Compound & Space group & Case & Method & Remark & Result \\
\hline
GdK3I6 & C2, #5 & - & r²SCAN+rVV10 & the magnetic order is undecided & net magnetic moment 0.70 μB/atom \\
BiScNa & I4/mmm, #139 & - & r²SCAN+rVV10 & - & net magnetic moment 0.30 μB/atom \\
YAg2Sn5Te8 & I4/mmm & - & r2SCAN & - & formation energy -0.40 eV/atom \\
Ce2Mo3O12 & C2/c & - & HSE06 & - & calculated band gap 2.86 eV \\
Sr2Si3O8 & P2_1, #4 & - & r2SCAN & - & net magnetic moment 0.00 μB/atom \\
SnHf3Cd3Mg5O16 & P1, #1 & - & HSE06 & - & calculated band gap 4.45 eV \\
Nb8Sn3SrO24 & C2, #5 & - & r2SCAN & - & shear modulus 56 GPa; Young's modulus 144 GPa \\
Ti7C6 & R-3, #148 & single copper impurity atom & PBEsol & - & heat of solution of Cu 2.85 eV; heat of solution of Cu at saturation 2.86 eV; change of volume by one atom of Cu 8.9 Å³; excess of the heat at saturation over that from the element 0.01 eV \\
(101) Al2TaTi surface & I4/mmm, #139 & - & PBEsol & - & surface energy 2.34 J/m2 \\
CsCl-type MgPd & Pm-3m & - & r2SCAN & - & density 6.91 g/cm³; energy above competing phases -78 meV/atom; cohesive energy 3.62 eV/atom; states at Fermi level 0.40 per eV per atom \\
RhSnF7 & Pnna & - & r2SCAN & - & shear modulus 24 GPa; Young's modulus 62 GPa \\
Ti2PtO6 & P4_2/mnm, #136 & - & r²SCAN+U & - & formation energy -2.42 eV/atom \\
LuTe3 & P2_1, #4 & - & r²SCAN+D4 & - & density 6.84 g/cm³; energy above competing phases 104 meV/atom; states at Fermi level 0.15 per eV per atom \\
Y3SbS6 & R-3, #148 & - & r²SCAN+rVV10 & - & formation energy -1.84 eV/atom \\
(010) Nb29AuN50 surface & Amm2, #38 & - & r2SCAN & - & surface energy 0.78 J/m2 \\
CsHf2Te3 & P-6m2 & - & r2SCAN & - & formation energy -0.88 eV/atom \\
AlCo4Fe6Mn & P4/nmm, #129 & - & r2SCAN & - & shear modulus 106 GPa; Young's modulus 267 GPa \\
(0001) AuK2 surface & P6_3/mmc, #194 & - & r²SCAN+rVV10 & - & surface energy 0.17 J/m2 \\
(010) Sr4SiTeSe surface & Cc, #9 & - & the study of adsorption in HSE06+D4 (starting from r²SCAN+rVV10's structures) & - & adsorption energy of H by HSE06+D4 -0.49 eV \\
BeZn3Te4 & Pmn2_1, #31 & - & r²SCAN+rVV10, harmonic & - & lowest optical phonon at Γ (negative if imaginary) by r2SCAN 37 cm⁻¹; highest phonon at Γ without the LO shift by r2SCAN 453 cm⁻¹; lowest phonon among the waves that double the cell (negative if imaginary) by r2SCAN 23 cm⁻¹; most imaginary phonon (negative, or 0 if there is none) by r2SCAN 0 cm⁻¹; top of the phonon spectrum by r2SCAN 457 cm⁻¹; mean phonon frequency by r2SCAN 163 cm⁻¹ \\
Ta9N4 & R-3m, #166 & - & r2SCAN & - & calculated band gap 0.00 eV \\
ReSeS & P-1 & (001) surface & r²SCAN+rVV10 & - & ionization energy 5.71 eV \\
NbAgO3 & C2/m, #12 & - & r2SCAN & - & net magnetic moment 0.00 μB/atom \\
(111) Zr2Si3 surface & Pmma, #51 & - & r2SCAN & - & surface energy 1.68 J/m2 \\